crystal & symmetry & system & method & remark & valence band maximum below the vacuum level [eV] & expt. \\
\hline
lonsdaleite (carbon) & #194 & (10$\bar{1}$0) surface, d$_{slab}$ = 8.7 Å, hydrogen termination & GGA-PBE & - & 3.12 & - \\
ZnSiN2 & P3m1 & (11-20) surface, 4.6 Å film & optB88-vdW & - & 5.80 & - \\
wurtzite zinc sulfide & #186 & (10$\bar{1}$0) surface, 6.7 Å thick film & GGA-PBE & - & 6.02 & ZnS (phase not stated): ionisation energy 7.5 eV \\
indium gallium antimonide InGaSb$_{2}$ & #156 & (11$\bar{2}$0) surface, 6.8 Å thick film & GGA-PBE & - & 4.89 & - \\
In2TeSe & Cm & sheet, 2 layers & PBE+D3(BJ) & doubtful & 5.15 & - \\
In3GaN4 & Cm & (010) surface, 6.9 Å film & SCAN & - & 5.63 & - \\
monoclinic hafnium oxide & - & (010) surface, 10.4 Å thick film & r²SCAN & - & 3.80 & - \\
WPCl & - & nanosheet & HSE & doubtful & 6.85 & - \\
antifluorite lithium selenide & - & (110) surface, 8.5 Å thick film & RPBE & - & 4.96 & - \\
CsCNS & Pnma & (100) surface, 4.0 Å film & HSE06@PBE & - & 6.57 & - \\
ferruccite (sodium tetrafluoroborate) & - & (001) surface, 3.5 Å thick film & PBE+D3(BJ) & - & 9.06 & - \\
WMoSSe$_{3}$ & #31 & nanosheet, layer count 4 & HSE06@PBE & doubtful & 4.37 & - \\